First-principles data

Crystal & Symmetry & Case & Method & Result \\
\hline
potassium silver manganese chloride KAgMnCl₆ & P312 & - & MACE-MPA-0 (machine-learned potential) & lowest optical phonon at the zone centre (negative if imaginary) 31.72 cm⁻¹ \\
BrPPbSr & R3m & - & DFT (PBEsol) & lowest optical phonon at the zone centre (negative if imaginary) 62.04 cm⁻¹ \\
Li3BiO4 & I-42m & - & PET-OMat-S (machine-learned potential) & lowest optical phonon at the zone centre (negative if imaginary) 192.2 cm⁻¹ \\
calcium chromium nickel oxide Ca₅CrNi₂O₈ & P4/mmm & - & SevenNet-0 (machine-learned potential) & lowest optical phonon at the zone centre (negative if imaginary) -223.8 cm⁻¹ \\
barium calcium tin oxide BaCaSn₂O₆ & Amm2 & - & SevenNet-l3i5 (machine-learned potential) & lowest optical phonon at the zone centre (negative if imaginary) -93.57 cm⁻¹ \\
MnAg₈Cu₂ intermetallic & C2/m & - & PET-OMat-S (machine-learned potential) & lowest optical phonon at the zone centre (negative if imaginary) 68.08 cm⁻¹ \\
CuAuInSn₂ intermetallic & P3m1 & - & DFT (PBEsol) & lowest optical phonon at the zone centre (negative if imaginary) 58.64 cm⁻¹ \\
PbCu3Te2Se2 & Fmm2 & - & SevenNet-l3i5 (machine-learned potential) & lowest optical phonon at the zone centre (negative if imaginary) 30.49 cm⁻¹ \\
C₁₆H₈N₂ & P-1 & at 1 GPa & PET-OMat-S+D3(BJ) (machine-learned potential) & lowest optical phonon at the zone centre (negative if imaginary) 66.77 cm⁻¹ \\
BaZnBiH & P3m1 & - & PET-OMat-S (machine-learned potential) & lowest optical phonon at the zone centre (negative if imaginary) 78.91 cm⁻¹ \\
AsClSe & P2₁/m & - & DFT-LDA & lowest optical phonon at the zone centre (negative if imaginary) 70.10 cm⁻¹; onset of strong absorption (10 per μm) 1.942 eV; reflectance at 589 nm 40.65 %; refractive index at 589 nm 4.410; extinction coefficient at 589 nm 0.670; refractive index at 193 nm 0.737 \\
Cu₂HgS₂SnTe₂ & C2 & - & PET-OMat-S (machine-learned potential) & lowest optical phonon at the zone centre (negative if imaginary) 38.65 cm⁻¹ \\